First-principles data

We ran DFT-r2SCAN on Ge$_7$S$_2$SeTe$_4$ (#160) ((0001) in-plane biaxial strain of +0.8%) and found that its CBM effective mass is 0.22 m_e.